{"compound": "amorphous HfO2 with 6.7 OH per nm²", "system": "C atom (in C9H17N2Zr; bonded to 3 H and N; C-N 1.47 Å) of the adsorbed product of the step O-H* + ZrCp(NMe2)3 → O-Zr(C5H5)(NMe2)2* + HNMe2, coverage 0.84 per nm²", "method": "r2SCAN ΔSCF on r2SCAN+rVV10 geometries", "remark": "not checked against measurements; one small patch, and a learned potential made the glass; the product may have lower forms", "core-level C 1s binding-energy shift (relative to C bonded to 3 H and N in gaseous ZrCp(NMe2)3) [eV]": -0.73, "initial-state part of the C 1s shift (relative to C bonded to 3 H and N in gaseous ZrCp(NMe2)3) [eV]": 0.41, "final-state (screening) part of the C 1s shift (relative to C bonded to 3 H and N in gaseous ZrCp(NMe2)3) [eV]": -1.14}